Computed values

Crystal  Space group  System  Functional  Isotropic ¹³C hyperfine coupling a [MHz]  Axial ¹³C hyperfine coupling b (A∥ = a + 2b) [MHz]  Net spin on the atom (in its Voronoi cell) [electrons]
3C-SiC  F-43m  vacancy of C next to a vacancy of C, 3C polytype, charge +1, spin 1/2, about Cs symmetry, nucleus: C with 4 Si at 1.87 to 1.90 Å, 1.87 Å from the atom with the most spin, mean of 2 alike, the higher in isotropic coupling's size of 2 such  PBEsol on HSE06 geometries  18.2  4.77  0.049
cubic diamond (C)  -  Al_C, charge 0, spin 1/2, about C3v symmetry, nucleus: C with 4 C at 1.54 Å, 2.73 Å from the atom with the most spin, mean of 3 alike  PBEsol on HSE06 geometries  -2.07  0.62  0.002